Simulation summary

With DD-PBE0 on HSE06 geometries, we obtain for a Se-on-C substitution (Se_C) in 4H-SiC (4H polytype, charge +1, spin 1/2, on the hexagonal site of C, about Cs symmetry, nucleus: Se with 4 Si at 2.24 to 2.35 Å, part of the defect, 2.35 Å from the atom with the most spin) a net spin on the atom (in its Voronoi cell) of 0.021 electrons. With DFT (r2SCAN), we obtain for the Zr–C complex (Zr_Ga–C_O) in β-Ga2O3 (-1 charge state, on the gallium site coordinated by 6 O at 1.94 to 2.08 Å and the oxygen site coordinated by 4 Ga at 1.87 to 2.08 Å) (remark: such values missed their lab check) an initial-state O 1s binding-energy shift from the perfect crystal (one atom 2.2 Å from the defect's centre) of -0.45 eV, an initial-state O 1s binding-energy shift from the perfect crystal (one atom 2.3 Å from the defect's centre) of -0.87 eV, an initial-state O 1s binding-energy shift from the perfect crystal (one atom 2.4 Å from the defect's centre) of -0.24 eV, an initial-state O 1s binding-energy shift from the perfect crystal (one atom 2.6 Å from the defect's centre) of -0.47 eV, an initial-state O 1s binding-energy shift from the perfect crystal (one atom 3.1 Å from the defect's centre, the lower in value of 2 sorts there) of -0.97 eV and an initial-state O 1s binding-energy shift from the perfect crystal (one atom 3.1 Å from the defect's centre, the higher in value of 2 sorts there) of -0.50 eV. With r2SCAN on HSE06 geometries, we obtain for the Ti–P complex (Ti_Si–P_Si) in β-Si3N4 (P63/m) (charge -2, spin 1/2, about C1 symmetry, nucleus: Ti with 4 N at 1.93 to 1.99 Å, part of the defect and with the most spin) (remark: not checked against measurements) a quadrupole coupling eQVzz/h of ⁴⁷Ti of -58.4 MHz. Calculations on the Sn–Pt complex (Sn_Si–Pt_Si) in Si-I (charge +1, spin 1/2, about Cs symmetry, nucleus: Si with 3 Si at 2.34 to 2.36 Å and 1 Pt at 2.35 Å, with the most spin) with DD-PBE0 on HSE06 geometries (remark: the isotropic part lacks core polarization) yield an isotropic ²⁹Si hyperfine coupling a of -49.7 MHz and an axial ²⁹Si hyperfine coupling b (A∥ = a + 2b) of -24.2 MHz. Calculations on the reaction of the SiCN model cluster Si(CH3)2(NH2)-NHSiH3 with two molecules of HF in water that breaks the Si–N bond (with 3 extra water molecules treated explicitly, 1 mol L⁻¹ preassembled etchant, via an associative pathway) with ωB97M-V/SMD//B3LYP-D4 (remark: this method missed its lab check) yield an electronic energy of the reactant complex relative to the separated reactants of -89.3 kJ/mol, an electronic energy of the first transition state relative to the separated reactants (Si-F forms and H transfer) of -60.7 kJ/mol, an electronic energy of the first intermediate relative to the separated reactants (adduct) of -111.3 kJ/mol, an electronic energy of the second transition state relative to the separated reactants (2 H transfers) of -80.6 kJ/mol, an electronic energy of the second intermediate relative to the separated reactants (adduct) of -115.7 kJ/mol and an electronic energy of the third transition state relative to the separated reactants (Si-N breaks) of -91.6 kJ/mol. With ωB97X-D3(BJ), we obtain for the transition state of the gas-phase abstraction Si(CH3)3(N(CH3)2) + NH2 → Si(CH2)(CH3)2(N(CH3)2) + NH3 (on the doublet potential energy surface) a C-H distance (breaking bond) of 1.29 Å, a C-H Mayer bond order (breaking bond) of 0.57, a N-H distance (forming bond) of 1.31 Å and a N-H Mayer bond order (forming bond) of 0.51. Calculations on an ordered monolayer of C6H6O (R-OH → RO* + ½ H2, R = phenyl) on bare Ru(0001) (3.97 molecules per nm², 2 per cell) with rev-vdW-DF2 (remark: this kind of calculation missed its lab check; such tilts were far too large; a ring has leant over, and binds through its carbons) yield a mean tilt of the tails from the surface normal of 63.5 degrees. Calculations on a single Ag adatom on the Zn(0001) surface with DFT (PBEsol) (remark: the same calculation in r2SCAN+rVV10 missed its lab check on metal adatoms) yield an adsorption energy from the free atom (negative if bound) of -1.796 eV. Calculations on a C atom (in C12H28HfO4; bonded to H, O and 2 C; one of 4 alike) of reacted Hf(OiPr)4 (split into C9H21HfO3 (on O) and C3H7O (on Si)) on amorphous SiO2 with 4.1 Si-CH3 groups/nm² (surface coverage 0.34 nm⁻²) with PBEsol ΔSCF on r2SCAN+rVV10 geometries (remark: not checked against measurements; one small patch, and a learned potential made the glass; other products may be lower) yield a core-level C 1s binding-energy shift (relative to C bonded to H, O and 2 C in gaseous Hf(OiPr)4) of -0.42 eV. With rev-vdW-DF2, we obtain for the reaction N2O* → NO* + N* on Ir(111) precovered with 1.9 (MeCp) per nm² (1.61 nm² cell) (remark: this method missed its lab check on clean surfaces' barriers; the barrier may be too high, as the path starts above the reactants' lowest state) an activation barrier from the adsorbed reactant of 0.63 eV, a reverse activation barrier from the separately adsorbed products of 1.70 eV and an energy of the transition state relative to the gas-phase reactant of -0.22 eV. With HSE06 ΔSCF on r2SCAN+rVV10 geometries, we obtain for a surface Hf atom (bonded to 5 O, and to O of the adsorbate; 1.1 Å below the adsorbate-free surface's top heavy atom) beside intact adsorbed EtCOOH on bare monoclinic-phase HfO2 (-111) substrate (surface coverage 0.76 nm⁻²) (remark: its lab check passed, but had no case like this; at best metastable, as a reacted form is lower; a bond of the surface opens; less sure for a transition metal in a compound) a core-level Hf 4f7/2 binding-energy shift (relative to the substrate's own line) of -0.08 eV. With LAK on r2SCAN geometries, we obtain for AlP:Mg (F-43m, N_Mg = 7.6×10²⁰ cm⁻³, 3.12% of Al sites) (regularly spaced neutral dopants, constrained to the pristine r2SCAN cell, no SO coupling) (remark: not checked against measurements) a Fermi level below the valence band edge (undoped host with as many holes in jellium) of 0.128 eV.